DFT results

A surface Cu atom (bonded to 9 Cu, and to 2 F of the adsorbate; 0.1 Å above the adsorbate-free surface's top heavy atom) beside reacted F2 (split into 2 × F (on Cu)) on pristine copper (111) substrate (coverage = 1.14/nm2) was studied in r²SCAN on r²SCAN+rVV10 geometries (remark: other products may be lower), where its ground-state QTAIM charge of Cu equals 0.32 e and its q_Bader(Cu) with the core hole (hole charge included) equals 0.82 e.

The Cu interstitial at a (110) APB in cubic InAs (F-43m) (after in-plane rigid-body translation from the ideal configuration, in the +1 charge state) was studied in r²SCAN, where its Bader charge of Cu at the lowest-energy site in the fault equals 0.19 e, its distance between copper and its closest atom at the energetically most favorable site in the fault equals 2.489 angstrom, its Bader charge on Cu in the bulk-like region far from the fault equals 0.21 e and its shortest bond length of Cu in the bulk-like region away from the fault equals 2.495 angstrom.

Within r²SCAN, vacancy-mediated Cu diffusion in hexagonal Os (P63/mmc) (substitutional on the Os site, paired with V_Os) is found to have a Bader charge of Cu in the lowest-energy configuration of 0.19 e, a local magnetic moment on Cu in the most stable configuration of 0.0 Bohr magnetons, a ΔV_rel (ground state) of -5.5 Å^3 and a closest Cu-Os contact in the lowest-energy structure of 2.65 angstrom.

interstitial Cu in amorphous Al2SiO5 (net charge +1, mean of the cells) was studied in r²SCAN (remark: a learned potential made the glass), where its Bader charge of Cu in the initial state of the migration equals 0.71 e, its M_tot (initial state of migration) equals 0 Bohr magnetons, its shortest interatomic distance to Cu in the initial state of migration equals 1.86 angstrom and its glass strain energy at the initial minimum of the migration path equals 0.55 eV.

Within r²SCAN, Cu diffusing interstitially in hexagonal Ta5N6 (P63/mcm) is found to have a Bader charge of Cu in the lowest-energy configuration of 0.77 e, a local magnetic moment on Cu in the most stable configuration of 0.0 Bohr magnetons, a ΔV_rel (ground state) of 4.8 Å^3 and a closest Cu-N contact in the lowest-energy structure of 2.18 angstrom.

A Cu dopant on a N site in hexagonal AlTi2N (P63/mmc) was studied in r²SCAN, where its QTAIM atomic charge q(Cu) equals -1.48 e, its magnetic moment on the Cu atom equals 0.0 Bohr magnetons, its relaxation volume equals 16.9 Å^3 and its nearest Cu–Ti separation equals 2.29 angstrom.

Within r²SCAN, interstitial Cu in amorphous LaAlO3 (q = +1, average of the lowest-energy sites of the cells) (remark: a learned potential made the glass) is found to have a Bader effective charge of Cu, positive for electron loss of 0.57 e and a total spin moment of the cell of 0 Bohr magnetons.

Cu on Zr's site in amorphous Ru50Zr50 (mean over sites) was studied in r²SCAN (remark: a learned potential made the glass), where its Bader effective charge of Cu, positive for electron loss equals -0.28 e, its Cu Bader volume equals 14.9 Å^3, its magnetic moment on Cu equals 0.0 Bohr magnetons and its distance from Cu to its nearest neighbor equals 2.70 angstrom.

Cu on Rh's site at the coherent twin boundary on (111) in Rh (Fm-3m) was studied in r²SCAN, where its net atomic charge of Cu from Bader analysis, site nearest the fault plane equals 0.23 e, its nearest-neighbour distance of Cu at the site closest to the fault plane equals 2.683 angstrom, its Bader charge on Cu in the bulk-like region far from the fault equals 0.24 e, its shortest bond length of Cu in the bulk-like region away from the fault equals 2.678 angstrom and its relaxation volume far from the fault equals -1.6 Å^3.

Within r²SCAN, an extra Cu atom in low-density amorphous SiO2 (net charge +1, mean of the cells) (remark: the glass is a bond-switching model) is found to have a Bader charge of Cu in the initial state of the migration of 0.74 e, a M_tot (initial state of migration) of 0 Bohr magnetons, a shortest interatomic distance to Cu in the initial state of migration of 1.93 angstrom and a glass strain energy at the initial minimum of the migration path of 0.54 eV.

A surface Cu atom (bonded to O; 1.2 Å below the surface's top heavy atom; one of 4 alike) of bare, unpassivated (111) Cu2O was studied in r²SCAN on r²SCAN+rVV10 geometries (remark: another termination may be more stable; the surface is metastable, as it has a lower form), where its ground-state QTAIM charge of Cu equals 0.31 e and its q_Bader(Cu) with the core hole (hole charge included) equals 0.80 e.

Within r²SCAN, interstitial Cu in amorphous W2N (starting positions at the largest voids, after relaxation, mean over sites) (remark: a learned potential made the glass) is found to have an electrons lost by Cu at the lowest-barrier hop's transition state (Bader analysis) of 0.25 e, a Bader atomic volume of Cu at the saddle point of the lowest-barrier jump of 11.6 Å^3, a Cu magnetic moment at the saddle point of the easiest hop of 0.0 Bohr magnetons and a first-neighbor distance of Cu at the saddle of the hop with the lowest activation energy of 2.04 angstrom.